Simulation summary

r2SCAN+U shifted to the HSE06 gap run on tetragonal Mg₁₄NiCoO₁₆ [P4/mmm] finished: n_⊥c (λ = 589 nm) = 1.75, real part of the refractive index for E ∥ c at 589 nm = 1.77
r2SCAN shifted to the HSE06 gap run on orthorhombic RbBi₃O₄Br₂ [Amm2] finished: RI at 589 nm (along a) = 2.30, refractive index along the b axis at 589 nm = 2.31, real part of the refractive index for E ∥ c at 589 nm = 2.14
r2SCAN+rVV10 shifted to the HSE06 gap run on orthorhombic Ba₂SiS₄ [Pnma] finished: RI at 589 nm (along a) = 2.31, refractive index along the b axis at 589 nm = 2.30, real part of the refractive index for E ∥ c at 589 nm = 2.27
r2SCAN+U shifted to the HSE06 gap run on rhombohedral K₃Na₃NiF₈ [R-3m] finished: n_⊥c (λ = 589 nm) = 1.39, real part of the refractive index for E ∥ c at 589 nm = 1.40
r2SCAN shifted to the HSE06 gap run on CsUO2(SeO3)Cl [P21/c] finished: real part of the refractive index for E ∥ c at 589 nm = 1.73, refractive index along the b axis at 589 nm = 1.77, refractive index at 589 nm normal to the bc plane = 1.81
r2SCAN shifted to the HSE06 gap run on hexagonal Ca₆GaN₅ [P6₃/mcm] finished: n_⊥c (λ = 589 nm) = 2.60, real part of the refractive index for E ∥ c at 589 nm = 2.32
r2SCAN shifted to the HSE06 gap run on monoclinic Rb₄GeSiO₆ [Cm] finished: refractive index along the b axis at 589 nm = 1.59, n(589 nm) nearly ⊥ ab = 1.63, refractive index at 589 nm for light polarized at 7° to a = 1.64
r2SCAN+U shifted to the HSE06 gap run on CaInMoF6 [P-31c] finished: n_⊥c (λ = 589 nm) = 1.68, real part of the refractive index for E ∥ c at 589 nm = 1.66
r2SCAN+rVV10 shifted to the HSE06 gap run on monoclinic C₁₄H₁₄N₄O₄Zn [Cc] finished: refractive index along the b axis at 589 nm = 1.69, refractive index at 589 nm for light polarized at 23° to a = 1.73, refractive index at 589 nm at 52° to the c axis = 1.81
r2SCAN shifted to the HSE06 gap run on monoclinic PbZnUO₅ [C2/c] finished: refractive index at 589 nm at 10° to the c axis = 2.10, refractive index along the b axis at 589 nm = 2.19, refractive index n for 589 nm light polarised nearly normal to the b–c plane = 2.25
r2SCAN shifted to the HSE06 gap run on Ra3Ta2O8 [R-3m] finished: n_⊥c (λ = 589 nm) = 1.90, real part of the refractive index for E ∥ c at 589 nm = 1.91
r2SCAN shifted to the HSE06 gap run on rhombohedral Cs₂NpTa₃O₁₂ [R-3m] finished: n_⊥c (λ = 589 nm) = 2.16, real part of the refractive index for E ∥ c at 589 nm = 2.17
r2SCAN shifted to the HSE06 gap run on monoclinic Cu₂O(SeO₄) [C2/c] finished: refractive index at 589 nm for light polarized at 10° to a = 2.14, refractive index at 589 nm at 28° to the c axis = 2.21, refractive index along the b axis at 589 nm = 2.22
r2SCAN+rVV10 shifted to the HSE06 gap run on C18H24N6O6S2 [P-1] finished: principal refractive index at 589 nm (16° from b) = 1.63, refractive index at 589 nm for light polarized at 19° to a = 1.81, refractive index at 589 nm at 13° to the c axis = 1.91
r2SCAN shifted to the HSE06 gap + SOC run on Tl2GaAlS4 [I-4] finished: n_⊥c (λ = 589 nm) = 2.81, real part of the refractive index for E ∥ c at 589 nm = 2.56
r2SCAN shifted to the HSE06 gap run on Rb2GeCl2F4 [C2/m] finished: refractive index at 589 nm at 25° to the c axis = 1.52, refractive index along the b axis at 589 nm = 1.53, refractive index at 589 nm for light polarized at 22° to a = 1.60
r2SCAN shifted to the HSE06 gap + SOC run on orthorhombic Sr₂BiAlTe₅ [Cmc2₁] finished: RI at 589 nm (along a) = 3.19, refractive index along the b axis at 589 nm = 3.73, real part of the refractive index for E ∥ c at 589 nm = 3.71
r2SCAN+rVV10 shifted to the HSE06 gap run on triclinic C₈H₁₁Cl₂N₃O₄ [P-1] finished: refractive index at 589 nm at 37° to the c axis = 1.55, refractive index at 589 nm at 53° to the c axis = 1.75, refractive index at 589 nm for light polarized at 33° to a = 1.80
r2SCAN+U+rVV10 shifted to the HSE06 gap run on CdCl2-type NiI₂ [R-3m] finished: n_⊥c (λ = 589 nm) = 2.62, real part of the refractive index for E ∥ c at 589 nm = 2.51
r2SCAN+rVV10 shifted to the HSE06 gap run on triclinic C₈H₁₄F₃PS [P-1] finished: principal refractive index at 589 nm (13° from b) = 1.61, n(589 nm) nearly ⊥ ab = 1.68, refractive index at 589 nm for light polarized at 13° to a = 1.75
r2SCAN+rVV10 shifted to the HSE06 gap run on rhombohedral SmH₂I [R-3m] finished: n_⊥c (λ = 589 nm) = 2.67, real part of the refractive index for E ∥ c at 589 nm = 2.48
r2SCAN shifted to the HSE06 gap run on monoclinic Na₃Y(BO₃)₂ [P2₁/c] finished: refractive index at 589 nm for light polarized at 15° to a = 1.61, refractive index along the b axis at 589 nm = 1.63, refractive index at 589 nm at 43° to the c axis = 1.64
r2SCAN shifted to the HSE06 gap run on tetragonal SrCa₂Ti₂O₇ [P4₂/mnm] finished: n_⊥c (λ = 589 nm) = 2.18, real part of the refractive index for E ∥ c at 589 nm = 2.21
r2SCAN+rVV10 shifted to the HSE06 gap run on monoclinic Rb₃Ac₂ScS₆ [C2/m] finished: refractive index at 589 nm normal to the ab plane = 2.14, refractive index along the b axis at 589 nm = 2.26, RI at 589 nm (along a) = 2.26
r2SCAN+U+rVV10 shifted to the HSE06 gap run on Rb2TlVI6 [R-3] finished: n_⊥c (λ = 589 nm) = 2.36, real part of the refractive index for E ∥ c at 589 nm = 2.57
r2SCAN+U shifted to the HSE06 gap run on rhombohedral MgNiMn₃O₈ [R-3m] finished: n_⊥c (λ = 589 nm) = 2.52, real part of the refractive index for E ∥ c at 589 nm = 2.20
r2SCAN+U shifted to the HSE06 gap run on CaTbMo2O8 [I-4] finished: n_⊥c (λ = 589 nm) = 2.16, real part of the refractive index for E ∥ c at 589 nm = 1.99
r2SCAN+rVV10 shifted to the HSE06 gap run on monoclinic NH₄NaPO₃F·H₂O [Pc] finished: refractive index at 589 nm for light polarized at 5° to a = 1.48, refractive index along the b axis at 589 nm = 1.48, n(589 nm) nearly ⊥ ab = 1.50
r2SCAN+rVV10 shifted to the HSE06 gap run on monoclinic RbCeSiS₄ [P2₁] finished: n(589 nm) nearly ⊥ ab = 1.98, refractive index along the b axis at 589 nm = 2.02, refractive index at 589 nm for light polarized at 5° to a = 2.06
r2SCAN shifted to the HSE06 gap run on tetragonal Na₂CuPS₄ [I-4] finished: n_⊥c (λ = 589 nm) = 2.35, real part of the refractive index for E ∥ c at 589 nm = 2.25
r2SCAN shifted to the HSE06 gap run on rhombohedral CeBiSe₂F₂ [R-3m] finished: n_⊥c (λ = 589 nm) = 2.70, real part of the refractive index for E ∥ c at 589 nm = 2.77
r2SCAN shifted to the HSE06 gap run on trigonal Sr₃ZnGe₂O₈ [P-3m1] finished: n_⊥c (λ = 589 nm) = 1.81, real part of the refractive index for E ∥ c at 589 nm = 1.87